Formula	Space group	Case	expt.	Functional	Result
epsilon-titanium(II) hydride	I4/mmm, #139	-	-	phonons alone in r2SCAN, at 300 K	mean free path of electrons at 300 K in r2SCAN 7.6 nm
RbSrIrH6	F-43m	-	-	r2SCAN	volume 13.8 Å³ per atom
BiTaOF6	P21/m, #11	-	-	r2SCAN	formation energy -3.03 eV per atom
CdB21N21	P-6, #174	gap: G0W0	-	the Bethe-Salpeter equation (on r2SCAN's bands)	binding energy of the lowest singlet exciton by the Bethe-Salpeter equation 1.168 eV; total oscillator strength of the first bright exciton 2.08 per nm³; best-polarised oscillator strength of the first bright exciton 3.1 per nm³; height of the lowest singlet exciton above the lowest triplet 1655.1 meV
cubic zinc dicyanide	P-43m, #215	-	density = 1.852 g/cm³ (C3, cubic)	HSE06	calculated least direct gap 7.94 eV; density 1.87 g/cm³; energy above competing phases 266 meV/atom
RhPb2	I4/mmm, #139	-	-	r2SCAN+rVV10	formation energy -0.03 eV per atom
sulvanite-type copper niobium sulfide	-	temperature: 300, bands: hse06, carriers: electrons, doping: 19	-	derived from HSE06 and from r2SCAN's bands fitted to HSE06's (with spin-orbit coupling)	calculated band gap with spin-orbit coupling 2.65 eV
Ba3FeN3	P63/m	-	-	r2SCAN	formation energy -0.74 eV per atom
Ca2YCd2	P4/mbm	-	-	r2SCAN	largest atomic moment 0.24 μB; magnetisation 0.07 T; size of the spin polarisation at Fermi level 35 %; lead of parallel spins over the best other order 5 meV per magnetic atom
Li3LaO3	P63/mmc, #194	-	-	HSE06, of the electrons alone, at long wavelengths	birefringence 0.151; refractive index 1.784
Hg2(CN)Cl	P4mm, #99	-	-	r2SCAN+rVV10	magnetic moment 0.00 μB per atom
HoAlSiO	P4/nmm	temperature: 300	-	PBEsol	Seebeck coefficient without doping at 300 K on which both models of scattering agree 0 μV/K
olivine-type NaLuSiO4	-	-	-	r2SCAN	density 5.45 g/cm³; energy above competing phases -31 meV/atom; cohesive energy 6.26 eV/atom
La2O2(C4O4)	C2/m, #12	-	-	HSE06, on the structure from r2SCAN, of the electrons alone, at long wavelengths	birefringence in HSE06 0.286; refractive index in HSE06 1.889
PtCdIn	P4/nmm, #129	-	-	PBE	density 10.33 g/cm³; energy above competing phases 28 meV/atom; cohesive energy 3.23 eV/atom; states at Fermi level 0.44 per eV per atom
BeZnSn2Sb4	P-42m	-	-	PET-OMAD, harmonic (on a structure that the potential relaxed and DFT didn't)	lowest optical phonon at Γ (negative if imaginary) by a learned potential 44 cm⁻¹; highest phonon at Γ without the LO shift by a learned potential 456 cm⁻¹; lowest phonon among the waves that double the cell (negative if imaginary) by a learned potential 31 cm⁻¹; most imaginary phonon (negative, or 0 if there is none) by a learned potential 0 cm⁻¹; top of the phonon spectrum by a learned potential 457 cm⁻¹; mean phonon frequency by a learned potential 158 cm⁻¹